1. Mg2SnSiP4 (space group I-4): DFT (r2SCAN) hole Fröhlich parameter αh 0.467, h⁺ polaron binding energy 23 meV, effective longitudinal optical phonon frequency 48 meV
2. Sc2WO6 (space group P42/mnm): DFT (r2SCAN) F_vib(50 K) 70 meV atom⁻¹, F_vib(100 K) 69 meV atom⁻¹, F_vib(200 K) 61 meV atom⁻¹, F_vib(298 K) 47 meV atom⁻¹, F_vib(600 K) -34 meV atom⁻¹, F_vib(1000 K) -195 meV atom⁻¹